orthorhombic MgCoSn2H6 (No. 38) by MACE-MPA-0 (machine-learned potential) (remark: doubtful: it relaxed to a cell whose proportions differ from the given one's by over 8%) -> ΔEf 0.15 eV/atom
rhombohedral Ge7Sn5 (No. 146) by DFT-PBEsol -> ΔEf 0.05 eV/atom
orthorhombic HfZrTiN3 (No. 44) by DFT-PBE -> ΔEf -1.71 eV/atom
monoclinic Sn2Ge2SeTe3 (No. 8) by AM05 (remark: doubtful: it includes the strain energy of another functional's geometry) -> ΔEf -0.23 eV/atom
rhombohedral Ti3VO6 (No. 146) by DFT-PBE -> ΔEf -2.92 eV/atom
hexagonal Ni2S3O9 (No. 176) by PBE+U -> ΔEf -1.47 eV/atom
tetragonal Tl2ClBr (No. 123) by SevenNet-0 (machine-learned potential) -> ΔEf -1.03 eV/atom
WC-type VN (P-6m2) by DFT-PBE -> ΔEf -1.25 eV/atom [experimental value: VN (Fm-3m): formation enthalpy = -217.2 kJ/mol (298 K)]
trigonal TiNbC (No. 156) by DFT-PBE -> ΔEf -0.59 eV/atom
hexagonal NbN (No. 186) by DFT-PBEsol -> ΔEf -0.92 eV/atom [experimental value: NbN (phase not stated): formation enthalpy = -56.2 kcal/mol (298 K)]
cubic Ru3Rh (No. 221) by DFT-PBEsol -> ΔEf 0.08 eV/atom
tetragonal BaPbRu2O6 (No. 121) by DFT-r2SCAN (remark: doubtful: it includes the strain energy of another functional's geometry) -> ΔEf -1.59 eV/atom